{"compound": "TlEuMo2O8(201) slab", "space_group": "P4/nnc, #126", "system": "top layer O (out of Mo2O2), then Tl (out of TlEu), O, a half-occupied layer of Mo2O2, O, O, Eu (out of TlEu), O, O, O, Mo2O (out of Mo2O2) and O", "method": "DFT (r2SCAN)", "moment within spheres of topmost atoms (Eu) [μB]": 5.99}
{"compound": "α-aluminum(III) oxide", "space_group": "R-3c, #167", "system": "La–H defect pair (La_Al–H_i)", "method": "hybrid DFT (HSE06)", "transition level above valence band (+2/+1) [eV]": 0.43, "transition level below conduction band (+2/+1) [eV]": 7.68, "transition level above valence band (+1/-1) [eV]": 5.64, "transition level below conduction band (+1/-1) [eV]": 2.46}
{"compound": "baryte (barium sulphate)", "system": "Y substitutional on Ba (YBa)", "method": "r2SCAN with HSE06 band edges", "transition level above valence band (+1/-1) [eV]": 4.90, "transition level below conduction band (+1/-1) [eV]": 3.22, "transition level above valence band (-1/-3) [eV]": 5.92, "transition level below conduction band (-1/-3) [eV]": 2.19}
{"compound": "bixbyite diindium trioxide", "system": "C–Mg defect pair (CO–MgIn)", "method": "hybrid DFT (HSE06)", "remark": "C_O–Mg_In(+3) has rearranged away from the named sites; at or just beyond a band edge in HSE06", "transition level above valence band (+3/0) [eV]": 2.91, "transition level below conduction band (+3/0) [eV]": -0.31}
{"compound": "Tm6UO12", "space_group": "R-3, #148", "system": "O monovacancy (VO), 18f site at (0.03, 0.22, 0.4)", "method": "r2SCAN with HSE06 band edges", "remark": "further charges may be stable", "unpaired electrons (charge +2)": 0.00, "unpaired electrons (charge +1)": 1}
{"compound": "ordered Sn0.5Ge0.5Te", "space_group": "R3m, #160", "system": "N substitutional on Te (NTe), Wyckoff position 3a (0, 0, 0.78)", "method": "r2SCAN+rVV10 with HSE06 band edges", "transition level above valence band (0/-1) [eV]": 0.01, "transition level below conduction band (0/-1) [eV]": 0.27}
{"compound": "hafnium indium carbide MAX phase", "system": "neutral In monovacancy (VIn), In-rich", "method": "DFT (r2SCAN)", "unrelaxed formation energy [eV]": 3.12}
{"compound": "CaIrF6", "space_group": "R-3", "system": "Ca and Ir on each other's sites, charge: 0", "method": "DFT (r2SCAN)", "energy to exchange two nearby atoms [eV]": 2.70}
{"compound": "C30H26Cu3N4O10", "space_group": "P-1", "system": "(01-1) surface, ending in H (out of CH) over H (out of CH2), half a plane of H, C, C (out of CH) and 2 H", "method": "r2SCAN+rVV10", "tensile surface stress averaged over directions [N/m]": 0.1}
{"compound": "BiInS2", "space_group": "P3m1, #156", "method": "r2SCAN+rVV10", "exfoliation energy [meV/Å²]": 52.4, "exfoliation energy [meV/atom]": 156, "exfoliation energy without relaxing the layer [meV/Å²]": 64.8, "exfoliation energy from a better stacking [meV/Å²]": 58.0, "layer states at Fermi level [per eV per atom]": 0.14}
{"compound": "ordered Mg0.5Cd0.5Se", "space_group": "P-4m2, #115", "system": "Mg antisite on the Cd site (MgCd), in the growth environment that most promotes this defect", "method": "r2SCAN+rVV10 with HSE06 band edges", "formation energy with Fermi level at valence band top (charge +2) [eV]": 0.78, "formation energy with Fermi level at valence band top (charge 0) [eV]": 0.01}
{"compound": "CaC2O4 (calcium ethanedioate)", "space_group": "Pmna, #53", "system": "(301)-oriented surface, top layer CaCO2, then CO2, from the bulk band edges", "method": "DFT (r2SCAN)", "ionization potential [eV]": 6.87}